Computed values

Calculations on SnBe2Ag2S5 in No. 1 with r²SCAN+rVV10 yield an energy above competing phases of 49 meV/atom.